DFT results

| Formula | Symmetry | Case | Method | Calculated band-gap energy [eV] |
|---|---|---|---|---|
| SnMgO2 | P4mm, No. 99 | external pressure of 4 GPa | HSE06@PBE | 2.28 |